Simulation summary

compound; symmetry; case; theory; remark; result
ScSi2; I41/amd; -; DFT (r2SCAN); -; "superconducting gap 0.30 meV; gap spread 34 %; London penetration depth 50 nm; coherence length 280 nm; Sommerfeld coefficient with phonon enhancement 4.4 mJ/(K² mol of formula units); states of both spins at Fermi level 0.42 per eV per atom"
ScSbSe₃; R3m, no. 160; CB electrons; r2SCAN+SOC; The undoped crystal's own electrons and holes change the coefficient by 10 μV/K or more up to 10¹⁸ per cm³ at 900 K, and the second set's often at heavier doping and lower temperature too. Those values hang on the gap, and on giving electrons and holes the same relaxation time. r2SCAN usually makes a gap too narrow. HSE06 gives these bands a gap of 0.98 eV; "Seebeck coefficient at 600 K (doping 1e+18 per cm³) -558 μV/K; Seebeck coefficient at 600 K (doping 1e+19 per cm³) -363 μV/K; Seebeck coefficient at 600 K (doping 1e+20 per cm³) -193 μV/K; Seebeck coefficient at 600 K (doping 1e+21 per cm³) -107 μV/K"